We ran r²SCAN on the (101) surface of Ti5AlSb2 (space group I4/mcm) (4.6 Å film) and found that its surface energy γ is 1.58 J/m^2.
When the (101̄0) facet of As₂HfMg (space group R3̄m, no. 166) (5.5 Å film) is calculated with TM (remark: doubtful: it includes the strain energy of another functional's geometry), the surface energy γ is 1.22 J/m^2.
We ran r2SCAN+SOC on the (100) facet of Pd₂Si₂Sr (space group I4/mmm, no. 139) (8.5 Å film) (remark: doubtful: it includes the strain energy of another functional's geometry) and found that its surface energy γ is 1.09 J/m^2.
We ran SOGGA on the (110) facet of MoNb₅ (space group P4/mmm, no. 123) (6.9 Å film) (remark: doubtful: it includes the strain energy of another functional's geometry) and found that its surface energy γ is 2.67 J/m^2.
We ran optPBE-vdW on the (112̄0) facet of KLuO₂ (space group P6₃/mmc, no. 194) (8.4 Å film) (remark: doubtful: it includes the strain energy of another functional's geometry) and found that its surface energy γ is 1.24 J/m^2.
When the (10-10) surface of K2Mg2Si2O7 (space group P-31m) (13.2 Å film) is calculated with r²SCAN, the surface energy γ is 0.83 J/m^2.
We ran r2SCAN+SOC on the (100) facet of AgLa₂Sn₂ (space group P4/mbm, no. 127) (15.2 Å film) (remark: doubtful: it includes the strain energy of another functional's geometry) and found that its surface energy γ is 0.94 J/m^2.
When the (010) facet of Al₂Si₂Sr₃ (space group Immm, no. 71) (9.5 Å film) is calculated with r²SCAN, the surface energy γ is 0.90 J/m^2.